Simulation summary

When V_O near the interfaces of SiO2 on the two polar faces of 4H-SiC (3.1 Å into the amorphous SiO2 from interface 1, the Si face, (0001), of 4H-SiC against SiO2, total charge 0, reaction: Si-Si + H2O → Si-OH + H-Si) is calculated with r2SCAN + transition-state theory with a kT/h prefactor (remark: one path at one site in one model; a route with other bond changes is lower; more than one step, with one saddle converged; not checked against measurements), the log10 of the zero-point-corrected forward rate per second (at 125 °C) is -23.5, the log10 of the zero-point-corrected forward rate per second (at 400 °C) is -8.4, the log10 of the zero-point-corrected reverse rate per second (at 125 °C) is -35.6 and the log10 of the zero-point-corrected reverse rate per second (at 400 °C) is -15.5.

When a near-interface Si dangling bond with two O and one Si back-bonds at SiO2 on Si(110) (1.4 Å into the amorphous SiO2 from interface 1, total charge 0, reaction: Si• + HF → Si-F + H) is calculated with HISS + transition-state theory with a kT/h prefactor (remark: one path at one site in one model; the released atom ends up bonded, not free; more than one step, with one saddle converged; not checked against measurements), the log10 of the zero-point-corrected forward rate per second (at 125 °C) is 9.2, the log10 of the zero-point-corrected forward rate per second (at 400 °C) is 11.0, the log10 of the zero-point-corrected reverse rate per second (at 125 °C) is -7.4 and the log10 of the zero-point-corrected reverse rate per second (at 400 °C) is 1.1.

We ran HSE06 + transition-state theory with a kT/h prefactor on a dangling bond on a Si atom back-bonded to two Si atoms and one O atom near the HfO2/SiO2/Si(001) interface (model 2) (0.5 Å into the Si from interface 4, the lower (001) face of Si against SiO2, total charge 0, reaction: Si• + H2 → Si-H + H) (remark: one path at one site in one model; the released atom ends up bonded, not free; this method missed its lab check) and found that its log10 of the zero-point-corrected forward rate per second (at 125 °C) is 1.8, its log10 of the zero-point-corrected forward rate per second (at 400 °C) is 6.6, its log10 of the zero-point-corrected reverse rate per second (at 125 °C) is 0.0 and its log10 of the zero-point-corrected reverse rate per second (at 400 °C) is 5.5.

We ran RPBE + transition-state theory with a kT/h prefactor on O-vacancy defect near the interface between Si4O5N2 and Si(001) (0.3 Å into the amorphous Si4O5N2 from interface 1, total charge 0, reaction: Si-Si + H2 → Si-H + H-Si) (remark: one path at one site in one model; not checked against measurements) and found that its log10 of the zero-point-corrected forward rate per second (at 125 °C) is -5.6, its log10 of the zero-point-corrected forward rate per second (at 400 °C) is 2.2, its log10 of the zero-point-corrected reverse rate per second (at 125 °C) is -12.0 and its log10 of the zero-point-corrected reverse rate per second (at 400 °C) is -1.6.

When a Ga dangling bond back-bonded to three N atoms near the interface of Si3N4 on the polar faces of GaN (0.6 Å into the GaN from interface 1, the Ga face, (0001), of GaN against Si3N4, total charge 0, reaction: Ga-H → bare Ga + H on a nearby anion) is calculated with r2SCAN + transition-state theory with a kT/h prefactor (remark: one path at one site in one model; not checked against measurements), the log10 of the zero-point-corrected forward rate per second (at 125 °C) is -6.2 and the log10 of the zero-point-corrected forward rate per second (at 400 °C) is 1.9.

We ran r2SCAN+rVV10 + transition-state theory with a kT/h prefactor on an O vacancy near the interface of amorphous SiO2 on amorphous InGaZnO4 (1.3 Å into the amorphous InGaZnO4 from interface 1, total charge 0, reaction: the O vacancy + H2 → 2 H on its cations) (remark: one path at one site in one model; not checked against measurements) and found that its log10 of the zero-point-corrected forward rate per second (at 125 °C) is 5.5, its log10 of the zero-point-corrected forward rate per second (at 400 °C) is 8.8, its log10 of the zero-point-corrected reverse rate per second (at 125 °C) is 2.8 and its log10 of the zero-point-corrected reverse rate per second (at 400 °C) is 7.2.

When a near-interface N dangling bond with two Si back bonds for Si3N4 on polar-oriented Al0.25Ga0.75N (3.3 Å into the amorphous Si3N4 from interface 2, the N face, (000-1), of Al0.25Ga0.75N against Si3N4, total charge +1, reaction: N-H + H on an anion → bare N + H2) is calculated with HISS + transition-state theory with a kT/h prefactor (remark: one path at one site in one model; the bonds that change differ from those named; an end point may not be fully relaxed; more than one step, with one saddle converged; a lower spin state wasn't relaxed; not checked against measurements), the log10 of the zero-point-corrected forward rate per second (at 125 °C) is -39.9 and the log10 of the zero-point-corrected forward rate per second (at 400 °C) is -18.1.

When an unsaturated Ge bond with Ge_2Si back-bonds near the SiO2/Si0.25Ge0.75(001) interface, Si0.25Ge0.75 being strain-free (0.5 Å into the Si0.25Ge0.75 from interface 2, total charge 0, reaction: Ge• + H2 → Ge-H + H) is calculated with r2SCAN+rVV10 + transition-state theory with a kT/h prefactor (remark: one path at one site in one model; the released atom ends up bonded, not free; the reactants have a lower arrangement; the same calculation in HSE06 missed its lab check), the log10 of the zero-point-corrected forward rate per second (at 125 °C) is 10.7 and the log10 of the zero-point-corrected forward rate per second (at 400 °C) is 11.8.

We ran r2SCAN+rVV10 + transition-state theory with a kT/h prefactor on a regular Al-O bond near the interface of Al2O3 on GaN(0001) (1.6 Å into the amorphous Al2O3 from interface 1, the Ga face, (0001), of GaN against Al2O3, total charge 0, reaction: among the atoms of Al-O + H2, a step that breaks Ga-O, O-Al and H-H and forms Ga-H and O-H) (remark: one path at one site in one model; a more direct path may be much lower; not checked against measurements) and found that its log10 of the zero-point-corrected forward rate per second (at 125 °C) is 2.4, its log10 of the zero-point-corrected forward rate per second (at 400 °C) is 6.9, its log10 of the zero-point-corrected reverse rate per second (at 125 °C) is 9.0 and its log10 of the zero-point-corrected reverse rate per second (at 400 °C) is 10.9.

We ran HISS + transition-state theory with a kT/h prefactor on oxygen vacancy near the a-La2O3/a-SiO2 interface (0.3 Å into the amorphous SiO2 from interface 1, total charge +1, reaction: H in the O vacancy → the vacancy + H on a nearby anion) (remark: one path at one site in one model; not checked against measurements) and found that its log10 of the zero-point-corrected forward rate per second (at 125 °C) is -12.7 and its log10 of the zero-point-corrected forward rate per second (at 400 °C) is -2.0.

We ran RPBE + transition-state theory with a kT/h prefactor on regular indium-oxygen bond near the interface of amorphous HfO2 on amorphous In3GaZn2O8 (2.3 Å into the amorphous In3GaZn2O8 from interface 1, total charge 0, reaction: In-O + H2 → In-H + H-O) (remark: one path at one site in one model; the bonds that change differ from those named; not checked against measurements) and found that its log10 of the zero-point-corrected forward rate per second (at 125 °C) is -1.0, its log10 of the zero-point-corrected forward rate per second (at 400 °C) is 4.9, its log10 of the zero-point-corrected reverse rate per second (at 125 °C) is 6.8 and its log10 of the zero-point-corrected reverse rate per second (at 400 °C) is 9.6.

When dangling bond on a germanium atom with two Ge and one O nearest neighbors, in the vicinity of the Al2O3/Ge(001) interface (0.9 Å into the Ge from interface 1, the upper (001) face of Ge against Al2O3, total charge +1, reaction: Ge-H + H in a bond of the channel → bare Ge + H2) is calculated with r2SCAN + transition-state theory with a kT/h prefactor (remark: one path at one site in one model; not checked against measurements), the log10 of the zero-point-corrected forward rate per second (at 125 °C) is 2.7 and the log10 of the zero-point-corrected forward rate per second (at 400 °C) is 7.1.

We ran r2SCAN + transition-state theory with a kT/h prefactor on a Ge dangling bond (backed by three Ge) near the interface of GeO2 on Ge(001) (model 2) (2.3 Å into the Ge from interface 1, total charge 0, reaction: Ge• + H2 → Ge-H + H) (remark: one path at one site in one model; the released atom ends up bonded, not free; not checked against measurements) and found that its log10 of the zero-point-corrected forward rate per second (at 125 °C) is 0.3 and its log10 of the zero-point-corrected forward rate per second (at 400 °C) is 5.7.

We ran r2SCAN + transition-state theory with a kT/h prefactor on three-coordinated Si defect (2 × N, 1 × O neighbors) near the interface of Si(001) with Si2N2O (3.4 Å into the amorphous Si2N2O from interface 2, total charge 0, reaction: Si-H + HF → Si-F + H2) (remark: one path at one site in one model; the reactants have a lower arrangement; not checked against measurements) and found that its log10 of the zero-point-corrected forward rate per second (at 125 °C) is -3.4 and its log10 of the zero-point-corrected forward rate per second (at 400 °C) is 3.5.

We ran r2SCAN + transition-state theory with a kT/h prefactor on a Ga dangling-bond centre with two As and one O neighbours near the interface of Al2O3 and cation-terminated In0.5Ga0.5As(001) (0.5 Å into the In0.5Ga0.5As from interface 1, the upper cation-terminated (001) face of In0.5Ga0.5As against Al2O3, total charge +1, reaction: Ga-H + H on an anion → bare Ga + H2) (remark: one path at one site in one model; not checked against measurements) and found that its log10 of the zero-point-corrected forward rate per second (at 125 °C) is 5.9, its log10 of the zero-point-corrected forward rate per second (at 400 °C) is 9.0, its log10 of the zero-point-corrected reverse rate per second (at 125 °C) is 9.4 and its log10 of the zero-point-corrected reverse rate per second (at 400 °C) is 11.1.

When a Si dangling bond (backed by two Si and one Ge, a centre of the Pb family) near the interface of Si0.75Ge0.25(001)/SiO2 interface with Si0.75Ge0.25 pseudomorphically strained to Si (0.9 Å into the Si0.75Ge0.25 from interface 1, total charge 0, reaction: Si-H → bare Si + H in a nearby bond) is calculated with HSE06 + transition-state theory with a kT/h prefactor (remark: one path at one site in one model; more than one step, with one saddle converged; this method missed its lab check), the log10 of the zero-point-corrected forward rate per second (at 125 °C) is -18.8 and the log10 of the zero-point-corrected forward rate per second (at 400 °C) is -5.6.

We ran HISS + transition-state theory with a kT/h prefactor on a regular O atom near the interface of amorphous HfO2 on amorphous InGaZn4O7 (1.0 Å into the amorphous HfO2 from interface 1, total charge +1, reaction: O-H → H on another O, sought towards the channel's middle) (remark: one path at one site in one model; not checked against measurements) and found that its log10 of the zero-point-corrected forward rate per second (at 125 °C) is 10.1, its log10 of the zero-point-corrected forward rate per second (at 400 °C) is 11.5, its log10 of the zero-point-corrected reverse rate per second (at 125 °C) is 9.2 and its log10 of the zero-point-corrected reverse rate per second (at 400 °C) is 10.9.

We ran RPBE + transition-state theory with a kT/h prefactor on dangling bond on a silicon atom with two Si and one O nearest neighbors, in the vicinity of the Al2O3/Si(001) interface (0.6 Å into the Si from interface 1, the upper (001) face of Si against Al2O3, total charge 0, reaction: Si-H + H′2 → Si-H′ + HH′) (remark: one path at one site in one model; the same calculation in HSE06 missed its lab check) and found that its log10 of the zero-point-corrected forward rate per second (at 125 °C) is -11.6, its log10 of the zero-point-corrected forward rate per second (at 400 °C) is -1.4, its log10 of the zero-point-corrected reverse rate per second (at 125 °C) is -11.6 and its log10 of the zero-point-corrected reverse rate per second (at 400 °C) is -1.4.

We ran RPBE + transition-state theory with a kT/h prefactor on a regular In-O bond near the interface of amorphous Al2O3 on bixbyite In2O3(001) (0.6 Å into the bixbyite In2O3 from interface 2, total charge 0, reaction: In-O + H2 → In-H + H-O) (remark: one path at one site in one model; not checked against measurements) and found that its log10 of the zero-point-corrected forward rate per second (at 125 °C) is -4.7 and its log10 of the zero-point-corrected forward rate per second (at 400 °C) is 2.8.

We ran r2SCAN+rVV10 + transition-state theory with a kT/h prefactor on an N dangling bond (backed by three Ga) near the interface of SiO2 on the polar faces of GaN (1.0 Å into the GaN from interface 2, the N face, (000-1), of GaN against SiO2, total charge 0, reaction: among the atoms of N-H + H′2, a step that breaks H-H and forms N-H and Si-H) (remark: one path at one site in one model; a more direct path may be much lower; not checked against measurements) and found that its log10 of the zero-point-corrected forward rate per second (at 125 °C) is 1.9, its log10 of the zero-point-corrected forward rate per second (at 400 °C) is 6.6, its log10 of the zero-point-corrected reverse rate per second (at 125 °C) is 5.6 and its log10 of the zero-point-corrected reverse rate per second (at 400 °C) is 8.8.

When regular zinc-oxygen bond near the interface of amorphous Al2O3 on amorphous InGa3Zn2O8 (1.6 Å into the amorphous InGa3Zn2O8 from interface 1, total charge 0, reaction: Zn-O + H2 → Zn-H + H-O) is calculated with r2SCAN+rVV10 + transition-state theory with a kT/h prefactor (remark: one path at one site in one model; not checked against measurements), the log10 of the zero-point-corrected forward rate per second (at 125 °C) is 7.7 and the log10 of the zero-point-corrected forward rate per second (at 400 °C) is 10.1.

When a Si3≡Si• dangling bond near the HfO2/Si(001) interface (0.6 Å into the Si from interface 1, the upper (001) face of Si against HfO2, total charge 0, reaction: Si• + H2O → Si-OH + H) is calculated with HSE06 + transition-state theory with a kT/h prefactor (remark: one path at one site in one model; the released atom ends up bonded, not free; an end point may not be fully relaxed; more than one step, with one saddle converged; not checked against measurements), the log10 of the zero-point-corrected forward rate per second (at 125 °C) is -3.5, the log10 of the zero-point-corrected forward rate per second (at 400 °C) is 3.4, the log10 of the zero-point-corrected reverse rate per second (at 125 °C) is -0.8 and the log10 of the zero-point-corrected reverse rate per second (at 400 °C) is 5.0.

We ran r2SCAN + transition-state theory with a kT/h prefactor on an O vacancy near the interface of amorphous Al2O3 on amorphous In3GaZn2O8 (1.7 Å into the amorphous In3GaZn2O8 from interface 2, total charge +2, reaction: H in the O vacancy + H on a nearby anion → the vacancy + H2) (remark: one path at one site in one model; may include a change elsewhere in the stack; not checked against measurements) and found that its log10 of the zero-point-corrected forward rate per second (at 125 °C) is -2.7 and its log10 of the zero-point-corrected forward rate per second (at 400 °C) is 3.9.

We ran HISS + transition-state theory with a kT/h prefactor on oxygen vacancy near the a-HfO2/a-In2O3 interface (0.3 Å into the amorphous In2O3 from interface 2, total charge +1, reaction: H in the O vacancy → the vacancy + H on a nearby anion) (remark: one path at one site in one model; not checked against measurements) and found that its log10 of the zero-point-corrected forward rate per second (at 125 °C) is -9.1 and its log10 of the zero-point-corrected forward rate per second (at 400 °C) is 0.1.

When a Si dangling bond (backed by two Ge and one O) near the interface of HfO2/SiO2 on Si0.75Ge0.25(001) strained to Si (0.4 Å into the Si0.75Ge0.25 from interface 4, the lower (001) face of Si0.75Ge0.25 against SiO2, total charge 0, reaction: Si• + H2O → Si-OH + H) is calculated with HSE06 + transition-state theory with a kT/h prefactor (remark: one path at one site in one model; the molecule starts bonded to another atom; the released atom ends up bonded, not free; more than one step, with one saddle converged; not checked against measurements), the log10 of the zero-point-corrected forward rate per second (at 125 °C) is -7.3 and the log10 of the zero-point-corrected forward rate per second (at 400 °C) is 1.2.

We ran HISS + transition-state theory with a kT/h prefactor on the oxygen vacancy near the interface between amorphous Al2O3 and ZnO(11-20) (2.3 Å into the ZnO from interface 1, total charge +1, reaction: H in the O vacancy → the vacancy + H on a nearby anion) (remark: one path at one site in one model; not checked against measurements) and found that its log10 of the zero-point-corrected forward rate per second (at 125 °C) is -9.8 and its log10 of the zero-point-corrected forward rate per second (at 400 °C) is -0.3.

When regular aluminum-oxygen bond near the interface of amorphous HfO2 on amorphous Al2O3 (0.3 Å into the amorphous Al2O3 from interface 2, total charge 0, reaction: Al-O + H2O → Al-OH + H-O) is calculated with RPBE + transition-state theory with a kT/h prefactor (remark: one path at one site in one model; not checked against measurements), the log10 of the zero-point-corrected forward rate per second (at 125 °C) is 1.4 and the log10 of the zero-point-corrected forward rate per second (at 400 °C) is 6.3.

We ran HSE06 + transition-state theory with a kT/h prefactor on an O vacancy near the interface of amorphous Al2O3 on amorphous InGaZn4O7 (5.1 Å into the amorphous Al2O3 from interface 2, total charge +2, reaction: H in the O vacancy + H on a nearby anion → the vacancy + H2) (remark: one path at one site in one model; may include a change elsewhere in the stack; not checked against measurements) and found that its log10 of the zero-point-corrected forward rate per second (at 125 °C) is -2.1, its log10 of the zero-point-corrected forward rate per second (at 400 °C) is 4.3, its log10 of the zero-point-corrected reverse rate per second (at 125 °C) is -1.2 and its log10 of the zero-point-corrected reverse rate per second (at 400 °C) is 4.8.

We ran RPBE + transition-state theory with a kT/h prefactor on silicon dangling bond backed by one germanium, one oxygen and one silicon atom near the interface of HfO2/SiO2 on Si0.5Ge0.5(001) strained to the silicon lattice (0.7 Å into the Si0.5Ge0.5 from interface 1, the upper (001) face of Si0.5Ge0.5 against SiO2, total charge 0, reaction: Si• + HF → Si-F + H) (remark: one path at one site in one model; the released atom ends up bonded, not free; not checked against measurements) and found that its log10 of the zero-point-corrected forward rate per second (at 125 °C) is 3.3 and its log10 of the zero-point-corrected forward rate per second (at 400 °C) is 7.5.

We ran HSE06 + transition-state theory with a kT/h prefactor on oxygen vacancy near the a-Al2O3/a-InGaZnO4 interface (2.0 Å into the amorphous Al2O3 from interface 2, total charge +2, reaction: H in the O vacancy + H on a nearby anion → the vacancy + H2) (remark: one path at one site in one model; may include a change elsewhere in the stack; the reactants have a lower arrangement; not checked against measurements) and found that its log10 of the zero-point-corrected forward rate per second (at 125 °C) is 10.0 and its log10 of the zero-point-corrected forward rate per second (at 400 °C) is 11.4.

We ran HSE06 + transition-state theory with a kT/h prefactor on a Si dangling bond (backed by two Si and one Ge, a model of the Pb1 centre) near the interface of Si0.5Ge0.5(001)/SiO2 interface with Si0.5Ge0.5 pseudomorphically strained to Si (1.0 Å into the Si0.5Ge0.5 from interface 1, total charge +1, reaction: Si-H + H on an anion → bare Si + H2) (remark: one path at one site in one model; the reactants have a lower arrangement; this method missed its lab check) and found that its log10 of the zero-point-corrected forward rate per second (at 125 °C) is 10.4 and its log10 of the zero-point-corrected forward rate per second (at 400 °C) is 11.7.

We ran r2SCAN + transition-state theory with a kT/h prefactor on a regular O atom near the interface of amorphous Al2O3 on β-Ga2O3(-201) (1.0 Å into the amorphous Al2O3 from interface 2, total charge +1, reaction: O-H → H on another O, sought towards the channel's middle) (remark: one path at one site in one model; not checked against measurements) and found that its log10 of the zero-point-corrected forward rate per second (at 125 °C) is 4.7, its log10 of the zero-point-corrected forward rate per second (at 400 °C) is 8.3, its log10 of the zero-point-corrected reverse rate per second (at 125 °C) is 8.3 and its log10 of the zero-point-corrected reverse rate per second (at 400 °C) is 10.4.